Simulation summary

[B2GP-PLYP-D3(BJ)//ωB97X-D3(BJ)] the gas-phase ion-pair formation e⁻ + InMe(NCO) → InMe⁺ + NCO⁻ + e⁻ (remark: not checked against measurements): thermochemical threshold E_th(0 K) = 6.42 eV
[B2GP-PLYP-D3(BJ)//ωB97X-D3(BJ)] gas-phase ion-pair formation e⁻ + InF3(SMe2) → InF2(SMe2)⁺ + F⁻ + e⁻ (remark: not checked against measurements): thermochemical threshold E_th(0 K) = 8.57 eV